Simulation summary

rock salt KCl; DFT (PBE); lattice parameter along the a axis: 6.359 Å; theoretical density: 1.926 g cm⁻³; mean nearest-neighbor separation: 3.179 Å; average distance between K and its 6 nearest neighbours: 3.179 Å; vs measured: a = 6.294 Å (NaCl type, 298 K), density 1984 kg/m³ (sylvine)
In5GaN6 in P3m1, no. 156, N-site O (site 6 of 6), 16.7% O; DFT (PBE); lattice parameter along the a axis: 3.537 Å; lattice parameter c: 17.33 Å; mean dopant-site bond length (CN = 4): 2.233 Å; relative change in volume per atom: 1.736 %
Mg2ZnCl6, Cl-site Br (next to 1 Mg and 2 Zn) in a sheet, 1 in 18; DFT (PBE); lattice parameter along the a axis: 3.648 Å; b lattice parameter: 18.97 Å; separation of the outermost nuclei along the surface normal: 2.982 Å; mean dopant-site bond length (CN = 3): 2.636 Å; relative change in area per atom: 0.638 %
GaAl2N3 in Cm, no. 8, Ga-site Ge (site 1 of 2), 1 in 6; DFT (PBEsol); lattice parameter along the a axis: 11.53 Å; b lattice parameter: 3.145 Å; lattice parameter c: 7.447 Å; mean dopant-site bond length (CN = 4): 1.937 Å; relative change in volume per atom: 1.077 %
Al3AsSb2 in Imm2, no. 44; r2SCAN meta-GGA; lattice parameter along the a axis: 4.254 Å; b lattice parameter: 12.76 Å; lattice parameter c: 6.007 Å; theoretical density: 4.069 g cm⁻³; mean nearest-neighbor separation: 2.538 Å; shortest nearest-neighbor distance: 2.469 Å
cuprite (Cu2O), O-site N, 1 in 8; DFT (PBEsol); lattice parameter along the a axis: 4.225 Å; mean dopant-site bond length (CN = 4): 1.792 Å; relative change in volume per atom: -0.443 %
AgCu3As4S4 in Pm, no. 6; DFT (PBEsol); lattice parameter along the a axis: 5.494 Å; b lattice parameter: 3.794 Å; lattice parameter c: 11.45 Å
LiPdGa2 in Fm-3m, no. 225, Pd-site Au, 1 in 8; DFT (PBEsol); lattice parameter along the a axis: 6.121 Å; mean dopant-site bond length (CN = 8): 2.716 Å; relative change in volume per atom: 1.212 %
InGaNAs in P3m1, no. 156, In-site Si, 1 in 9; DFT (PBE); lattice parameter along the a axis: 3.736 Å; lattice parameter c: 6.476 Å; average distance from the impurity site to its closest neighbour: 1.778 Å; relative change in volume per atom: -0.804 %
SnSi4C5 in P3m1, Ga substituting for Sn, 1 in 7; DFT (PBE); lattice parameter along the a axis: 3.178 Å; lattice parameter c: 13.13 Å; mean dopant-site bond length (CN = 4): 2.002 Å; relative change in volume per atom: -1.019 %
Sb2SSeTe in R3m, no. 160, S-site Cl, under -1.5% of biaxial strain in the (0001) plane, 1 in 7; PBE+D3(BJ); lattice parameter along the a axis: 3.997 Å; lattice parameter c: 28.99 Å; mean dopant-site bond length (CN = 6): 3.013 Å; relative change in volume per atom: 1.048 %
Mg3ZnO4 in Cmmm; DFT (PBE); lattice parameter along the a axis: 6.039 Å; b lattice parameter: 8.545 Å; lattice parameter c: 3.025 Å